Simulation summary

Task: estimate the r2SCAN + T-matrix and Boltzmann transport result for interstitial Na in zincblende SiC (defect charge +1, concentration 1e20 cm⁻³, carrier-phonon scattering not included) (remark: this method missed its lab check on dopants that give free carriers; the defect's scattering is probably a little low; may not be converged in the phonon mesh).
Answer: drop in κ_lat at room temperature 45 % and additional thermal resistivity at room temperature 1.6 m K/kW